## H lattice diffusion in face-centred cubic Rh
RPBE results
remark: the same calculation in r2SCAN missed its lab check
migration barrier of the interstitial H: 0.37 eV

## free pair of neutral calcium and gallium atoms, lowest electronic state found, head-on collision, by centre-of-mass energy
scalar-relativistic CCSD(T) results
remark: not checked against measurements
closest-approach distance at 1 eV: 2.314 angstrom
closest-approach distance at 3 eV: 2.007 angstrom
closest-approach distance at 10 eV: 1.640 angstrom
closest-approach distance at 30 eV: 1.311 angstrom
closest-approach distance at 100 eV: 1.000 angstrom
closest-approach distance at 300 eV: 0.737 angstrom

## surface reaction CH3C(O)2CHC(CH)O_ads → CH3C(O)2CHC(C)O_ads + H_ads on single-crystal Mo(110)
harmonic transition-state theory on rev-vdW-DF2 results
remark: this method missed its lab check on barriers
log10 of the forward rate constant in s⁻¹ at 200 °C: 5.1
log10 of the forward rate constant in s⁻¹ at 300 °C: 6.6
log10 of the forward rate constant in s⁻¹ at 400 °C: 7.6
log10 of the reverse rate coefficient in s⁻¹ per surface site at 300 °C, for unit coverages of the reacting species: 3.2

## the gas-phase dissociation Sr(O2CH)2 → Sr(O2CH) + O2CH
PBE0-D3(BJ)//ωB97X-D3(BJ) results
remark: not checked against measurements
BDE(0 K): 5.41 eV

## gas-phase dissociative ionization e⁻ + ZnH(NEtMe) → ZnH⁺ + NEtMe + 2 e⁻
r²SCAN-D4//ωB97X-D3(BJ) results
remark: not checked against measurements
thermodynamic threshold (T = 0 K): 10.91 eV

## free-standing (110)-oriented anatase TiO2 film (I41/amd, 12 cation layers thick), bare
r²SCAN on r²SCAN+rVV10 geometries results
remark: not checked against measurements
surface formation energy (mean of both faces): 1.33 J/m²
magnitude of the vacuum-level offset between the two faces: 0.01 eV

## Ge, substitutional Cu impurity (Cu(Ge)), in its lowest form at each charge
HSE06 results
remark: the spin is unsure
hydrostatic strain-induced shift in formation energy for charge state q = -1 at ΔV/V = -1.5%, with EF at the valence band maximum: -27 meV
hydrostatic strain-induced shift in formation energy for charge state q = -1 at ΔV/V = +1.5%, with EF at the valence band maximum: 23 meV
formation energy shift for q = -1 at EF = EV under -2% in-plane biaxial strain on (001), energetically preferred orientation: -310 meV
formation energy shift for q = -1 at EF = EV under +2% in-plane biaxial strain on (001), energetically preferred orientation: -380 meV
formation enthalpy change of the defect in charge state -1 with uniaxial loading along [110] to -1% strain, preferred orientation, Fermi energy at the valence-band edge: -141 meV
formation enthalpy change of the defect in charge state -1 with uniaxial loading along [110] to +1% strain, preferred orientation, Fermi energy at the valence-band edge: -93 meV

## a-InGaZnO4 (cooling rate 3 K/ps), O atom (bonded to 2 In and 1 Ga at 1.85 to 2.13 Å), defect-free, quenched sample 8
HSE06 on r²SCAN geometries results
remark: such values missed their lab check; a learned potential made the glass
¹⁷O quadrupolar coupling constant C_Q: 3.39 MHz

## amorphous HfO2 with 6.7 OH per nm², MoCl5 adsorbed on a full inhibitor layer of acetylacetone (enol) (bound by Hacac + OH* → C5H7O2* + H2O; 3.3 per nm²), less one molecule per cell,, 1.19 nm² cell, gas at 10 Pa
transition-state theory on rev-vdW-DF2//r²SCAN+rVV10 results
remark: not checked against measurements; one patch of a glass that a learned potential made; with estimated vibrations
base-10 logarithm of the equilibrium fractional coverage of the intact adsorbate at 400 °C, without reactions: -8.2

## bare Si(100), with buckled dimers (p(2×2)), Si atom (in SiH3; bonded to 3 H, and to Si of the surface) of reacted SiH3(NMe2) (split into SiH3 (on Si) and C2H6N (on Si)), coverage 0.85 per nm²
HSE06 ΔSCF on r²SCAN+rVV10 geometries results
remark: its lab check passed, but had no case like this; other products may be lower
Si 2p3/2 binding energy (referenced to the vacuum level of the adsorbate-free surface, calibrated to one measured line): 104.98 eV
ΔBE(Si 2p3/2) vs. the substrate peak: 0.68 eV

## TeZn (F-43m), slip by 1/2[1-10] on the (110) plane
HSE06 on r²SCAN geometries results
remark: not checked against measurements
unstable stacking-fault energy, also relaxed sideways: 556 mJ/m²

## O vacancy occupied by two H in amorphous In-Ga oxide with In:Ga = 2:1, mean over sites
HSE06 (relaxed in HSE06) results
remark: a learned potential made the glass; not checked against measurements; the RPA puts such levels lower in energy
(0/2+) transition level below the conduction band: -0.87 eV
CTL (+2/0) depth from the CBM, including any downhill hop at each charge: -0.84 eV

## acetone adsorbed on bare β-Mo2N(001), coverage 0.69 per nm², intact
vdW-DF2 results
remark: the same calculation in r2SCAN+rVV10 missed its lab check; the surface is metastable, as it has a lower form
E_slab+ads − E_slab − E_ads,free: -1.12 eV

## CSi (P63mc), cubic stacking band of 4 layers on (0001), both faces together, repeated every 55 Å
TASK on r²SCAN geometries results
remark: not checked against measurements
calculated energy gap Eg of the pristine crystal (no fault): 3.053 eV

## clean Si(001)-(2×1) surface, reaction Si2H6(g) → Si2H5* + H* (dissociative adsorption; Si2H5 goes to the Ga atom and H to the Si atom) at the two atoms of one dimer (bare Si and bare Ga), 2.36 nm² cell
transition-state theory on HSE06-D3(BJ)//r²SCAN+rVV10 results
remark: r2SCAN+rVV10 missed its lab check on barriers; its electronic state is in doubt; one fragment hasn't reached its own site
log₁₀ of the rate of crossing the barrier from the gas, per free site, in s⁻¹, at p = 1 Torr and T = 400 °C: 3.3
log₁₀ of the rate of crossing the barrier from the gas, per free site, in s⁻¹, at p = 1 Torr and T = 600 °C: 3.1
log₁₀ of the rate of crossing the barrier from the gas, per free site, in s⁻¹, at p = 1 Torr and T = 800 °C: 3.0
log₁₀ of the rate of crossing the barrier from the gas, per free site, in s⁻¹, at p = 1 Torr and T = 1000 °C: 3.0
log10 k (s⁻¹) for barrier crossing from the adsorbed state, 400 °C: 8.4
log10 k (s⁻¹) for barrier crossing from the adsorbed state, 600 °C: 9.2

## a-In-Zn-O (cation ratio In:Zn = 5:1), O atom (bonded to 4 In; 3.28 Å from the defect) at an O vacancy (charge 0; the missing O was bonded to 1 In and 2 Zn; nearest metals In at 1.7 Å, Zn at 1.7 Å, Zn at 2.6 Å, In at 3.5 Å and In at 3.6 Å)
r2SCAN results
remark: such values missed their lab check; a learned potential made the glass
¹⁷O quadrupolar coupling constant C_Q: -2.34 MHz
EFG asymmetry parameter η: 0.70